Calculated properties

rock salt tin antimonide
functional: r2SCAN+rVV10
shear modulus G: 33 GPa
Young's modulus of elasticity: 83 GPa